First-principles data

Formula  Symmetry  System  Functional  Enthalpy difference with respect to the I4/mmm structure [meV/atom]
V2O5  P2/m  at 5 GPa  SevenNet-l3i5 (machine-learned potential)  -150.3
strontium dioxide  No. 65  at p = 4 GPa  PET-OMat-S (machine-learned potential)  103.2